* ordered Sc2In0.5Al0.5 in P-6m2: r2SCAN cell volume per atom 22.2 Å3/atom
* hexagonal close-packed Zr: r2SCAN ρ × λ parallel to the c axis 11.81 10⁻¹⁶ Ω m²